Simulation summary

DFT-PBEsol gives a (110) film of MgF2 (about 10 Å thick, with H for the outermost F) a VBM depth below vacuum of 5.8 eV.
DFT-r2SCAN gives a neutral zinc antisite on the iridium site in F<sub>6</sub>IrZn (#148) (32-atom supercell) a net magnetic moment of the simulation cell (spin only) of 5 Bohr magnetons and a largest local spin magnetic moment μ<sub>spin</sub> of 0.858 Bohr magnetons.